Simulation summary

When the reaction O-B(OMe)2* + H2O → O-B(OH)(OMe)* + MeOH (co-reactant's ligand exchange; following O-H* + B(OMe)3 → O-B(OMe)2* + MeOH; the grafted B is bonded to one O of the surface) on α-cristobalite SiO2(101) with 4.9 single silanols per nm² (1.63 nm² cell) is calculated with transition-state theory on HSE06-D3(BJ)//r²SCAN+rVV10 with a ωB97M-V cluster correction (remark: r2SCAN+rVV10 missed its lab check on barriers; a higher saddle may lie on the way; the products lie above the transition state), the log10 of the rate of crossing the barrier in s⁻¹ (from the gas at 1 Torr, per free site, 100 °C) is -2.1, the log10 of the rate of crossing the barrier in s⁻¹ (from the gas at 1 Torr, per free site, 200 °C) is -1.5, the log10 of the rate of crossing the barrier in s⁻¹ (from the gas at 1 Torr, per free site, 300 °C) is -1.2, the log10 of the rate of crossing the barrier in s⁻¹ (from the gas at 1 Torr, per free site, 400 °C) is -0.9, the log10 of the rate constant of crossing the barrier in s⁻¹ (from the adsorbed state, 100 °C) is -0.2 and the log10 of the rate constant of crossing the barrier in s⁻¹ (from the adsorbed state, 200 °C) is 2.2. When the reaction Ge-H* + GaMe3 → Ge-GaMe2* + CH4 (ligand exchange on a hydrogen-ended surface) on H-covered Ge(100)-(2×1) at 1 ML (one H per dimer atom) (surface cell area 1.28 nm²) is calculated with transition-state theory on r²SCAN+rVV10 (remark: not checked against measurements), the log10 of the rate of crossing the barrier in s⁻¹ (from the gas at 1 Torr, per free site, 100 °C) is -5.4, the log10 of the rate of crossing the barrier in s⁻¹ (from the gas at 1 Torr, per free site, 200 °C) is -4.3, the log10 of the rate of crossing the barrier in s⁻¹ (from the gas at 1 Torr, per free site, 300 °C) is -3.5, the log10 of the rate of crossing the barrier in s⁻¹ (from the gas at 1 Torr, per free site, 400 °C) is -2.9, the log10 of the rate constant of crossing the barrier in s⁻¹ (from the adsorbed state, 100 °C) is 0.8 and the log10 of the rate constant of crossing the barrier in s⁻¹ (from the adsorbed state, 200 °C) is 3.3.